According to r2SCAN+rVV10 with HSE06 band edges, the P-3m1 HfS2(0001)/Pmmn CrSBr(001) heterointerface has a band offset VBM(HfS2) − VBM(CrSBr) of 0.156 eV and a band offset CBM(HfS2) − CBM(CrSBr) of 0.269 eV.
At the DFT-r2SCAN level, Au1 In1 Nb9 (I4mm) shows a volume per atom of 18.3 Å^3/atom.
At the DFT-r2SCAN level, C9 Rb1 (C2/m) shows a modulus of rigidity of 72 GPa and an elastic modulus of 176 GPa.
At the r2SCAN+rVV10 level, P4/nmm LaOBr(001) on Pm-3m BaZrO3(100) shows a work of separation W_sep of 0.488 J/m², a shortest nearest-neighbor distance across the interface of 2.98 angstrom and an interface dipole of -0.628 eV.
At the r2SCAN+rVV10 with HSE06 band edges level, the P4/nmm LaOCl(001)/R-3m GaGeTe(0001) heterointerface shows a band offset VBM(LaOCl) − VBM(GaGeTe) of -3.34 eV and a band offset CBM(LaOCl) − CBM(GaGeTe) of 1.46 eV.
According to a dielectric-dependent hybrid + SOC, the NaSbO3/SrHfxTi1−xO3 (x = 0.25) heterojunction grown on SrHf0.25Ti0.75O3(001) (remark: this method failed a lab check: barrier for electrons) has a band offset CBM(SrHf0.25Ti0.75O3) − CBM(NaSbO3) of 1.56 eV.
At the HSE06 + SOC level, the In0.375Ga0.625As0.875Sb0.125/AlAs1−xSbx (x = 0.625) heterojunction grown on InP(001) shows a band offset CBM(AlAs0.375Sb0.625) − CBM(In0.375Ga0.625As0.875Sb0.125) of 0.845 eV, a band offset VBM(In0.375Ga0.625As0.875Sb0.125) − VBM(AlAs0.375Sb0.625) of 0.0667 eV, a calculated band gap of In0.375Ga0.625As0.875Sb0.125 of 0.502 eV and a calculated band gap of AlAs0.375Sb0.625 of 1.41 eV.
According to r2SCAN+rVV10 with HSE06 band edges, Fm-3m TbAs(100)/Fm-3m CaS(100) (remark: this method failed a lab check: a barrier's change between two metals on one substrate; 4f levels left out) has an Ec − EF at the interface of 1.11 eV and an EF − Ev at the interface of 2.28 eV.